Calculated properties

| compound | space group | functional | remark | net magnetic moment μ [Bohr magnetons per atom] | observed |
|---|---|---|---|---|---|
| Cu₃Ge₄As₇ | C2 | DFT (r2SCAN) | - | 0.00 | - |
| AlOI | Pca21 | optB86b-vdW | - | 0.00 | - |
| ternary skutterudite Rh₂Ge₃S₃ | - | DFT (r2SCAN) | - | 0.00 | - |
| ZnSr₂TeO₆ | C2/m | DFT (r2SCAN) | - | 0.00 | - |
| In₂OsZr₆ | P6̄2m | DFT (r2SCAN) | the magnetic order is undecided | 0.07 | - |
| silver selenite | Cm | rev-vdW-DF2 | - | 0.00 | - |
| iron monohydride | F4̄3m | DFT (r2SCAN) | - | 1.31 | FeH (ε' (double hcp), P63/mmc): saturation moment per atom 1.1 μB (0 K, approximate, x about 1) |
| TlAu(CN)4 | I41/a | DFT (r2SCAN) | - | 0.00 | - |
| ThTe3 | P21/m | optB88-vdW | - | 0.00 | - |
| PdNaTe | F4̄3m | DFT (r2SCAN) | - | 0.00 | - |
| Pd2HgZn | P4/mmm | DFT (r2SCAN) | - | 0.00 | - |
| tellurium dioxide | I4₁/a | r²SCAN+rVV10 | - | 0.00 | - |
| Ir₇Ru₂C | P3̄m1 | DFT (r2SCAN) | - | 0.00 | - |
| Bi₇PdNa₈Sb₂ | Cmmm | r²SCAN+rVV10 | - | 0.00 | - |
| ZrCu₂Br₃Cl₃ | R3 | r²SCAN+D4 | - | 0.00 | - |
| NbSeBr | P63mc | r²SCAN+D4 | - | 0.00 | - |